DFT results

[LDA] Sr2SiPtO6 in I4/m: calculated smallest direct gap = 0.349 eV
[HSE06+D3(BJ)] Bi2SSeTe in Pm: calculated smallest direct gap = 0.772 eV
[HSE06] Ge4PoSTe2 in Fmm2: calculated smallest direct gap = 0.479 eV
[DD-r2SCANH] scheelite-type LLF: calculated smallest direct gap = 13.18 eV, median energy of the optical transitions = 18.96 eV [expt.: band gap = 10.4 eV (scheelite, single crystal)]